Calculated properties

- orthorhombic Ba-Sn-Bi compound Ba5Sn2Bi (Fmmm, No. 69), Pb_Bi defect, 1 out of 4: r²SCAN+rVV10+SOC density of states within about 0.4 eV of the Fermi level 0.459 states/eV per atom
- monoclinic CsHSe (010) surface (P21/m, No. 11), 11.1 Å thick film: GGA-PBEsol ionization energy 4.4 eV
- Fe6PtPdNi2 (P4mm), (110) surface, 3.7 Å film: GGA-PBEsol work function 4.8 eV
- W2MoVSe8 (Pmm2), Sb substituting for W (site 2 of 2), 1 in 4: rVV10 density of states within about 0.4 eV of the Fermi level 0.512 states/eV per atom
- cubic Mo-Ir-Cu compound Mo6IrCu (Pm-3, No. 200), neutral V_Ir defect, supercell size: 32 atoms: HISS density of states within about 0.4 eV of the Fermi level 0.720 states/eV per atom
- GaN, (110) film, about 8 Å thick, with In for the outermost Ga: PBEsol+SOC density of states within about 0.2 eV of the Fermi level 0.141 states/eV per atom
- orthorhombic Sr-Ga-Al compound Sr2Ga3Al5 (C222, No. 21), Ni_Al defect (site 2 of 4), 1 out of 15: HSEsol density of states within about 0.4 eV of the Fermi level 0.196 states/eV per atom
- cubic nickel bismuth selenide (Ni3Bi2Se2) (I213, No. 199), P_Se defect, 1 out of 8: r²SCAN+SOC density of states within about 0.4 eV of the Fermi level 0.437 states/eV per atom
- orthorhombic scandium bismuth sulfide (Sc4BiS3) (Pmmm, No. 47): HSE density of states within about 0.4 eV of the Fermi level 0.387 states/eV per atom
- trigonal Ti3Mo3Ge2Si (P31m, No. 157), neutral V_Mo defect, 27 atoms per supercell, pure elements as reference: OFR2 (remark: doubtful: it includes the strain energy of another functional's geometry) defect formation energy 1.5 eV
- Hf2SnGeO8 (C2/m): BLYP calculated widest gap near the Fermi level 1.889 eV, calculated gap between filled and empty levels 1.889 eV
- tetragonal Pd-Ni-Cu compound PdNi4Cu4 (100) surface (I4/mmm, No. 139), 7.6 Å thick film: EAM (force field) surface energy 1.8 J/m2
- trigonal ZrNb2CN2 (10-10) surface (P-3m1, No. 164), 5.5 Å thick film: r²SCAN calculated band gap 0.0 eV
- Nb6WIr (Amm2), Sn substituting for Nb (site 2 of 4), 4.17% Sn: rev-vdW-DF2 density of states within about 0.4 eV of the Fermi level 0.689 states/eV per atom
- orthorhombic Sr-Au-Zn-Sn compound Sr2AuZn4Sn3 (C222, No. 21), Cd_Zn defect (site 2 of 3), 1 out of 12: GGA-PBEsol density of states within about 0.4 eV of the Fermi level 0.320 states/eV per atom
- monoclinic hafnium titanium vanadium selenide (HfTi2VSe8) (P2/m, No. 10): r²SCAN+D3(BJ) net moment 0.1 μB/atom
- MoV3S8 (P1), N substituting for S (site 5 of 8), 1 in 16: rVV10 lattice constant a 3.193 Å, lattice constant b 5.538 Å, lattice constant c 12.15 Å, mean distance from the doped site to its 3 nearest neighbours 1.919 Å, change in volume per atom -1.000 %
- Sr2Cu3O5 (Cmmm), N substituting for O (site 2 of 3), 1 in 20: r²SCAN density of states within about 0.4 eV of the Fermi level 0.300 states/eV per atom
- monoclinic zirconium tin sulfide (ZrSnS4) (C2/m, No. 12): r²SCAN+D3(BJ) calculated band gap 1.3 eV
- orthorhombic niobium tungsten molybdenum boride (NbW2MoB4) (Amm2, No. 38), Ga_B defect (site 1 of 3), 1 out of 12: PET-OMat-S (machine-learned potential) substitution energy 2.9 eV
- tetragonal scandium niobium silicide (ScNbSi) (P4/nmm, No. 129), (100) face, 7.7 Å thick film: GGA-PBEsol surface energy 2.1 J/m2
- palladium vanadium telluride (PdV2Te6), Ir_V defect in a sheet, 1 out of 6: GGA-PBEsol (remark: doubtful: the cells may differ in a second way, such as a distortion that only some of them made, so their differences needn't come from the stated change) lattice constant a 3.575 Å, lattice constant b 19.23 Å, height between the outermost atoms 4.054 Å, mean distance from the doped site to its 6 nearest neighbours 2.663 Å, change in area per atom 7.179 %
- tetragonal Rh-Pt-Pd compound RhPtPd6 (P4/mmm, No. 123): r²SCAN+rVV10 density of states within about 0.4 eV of the Fermi level 1.578 states/eV per atom
- MnCo2Ge (Fm-3m), Ga substituting for Mn, 1 in 8: optB86b-vdW (remark: doubtful: the average over energy may be far from the value at the Fermi level itself, and can even change the other way) spin polarisation near the Fermi level 51.67 %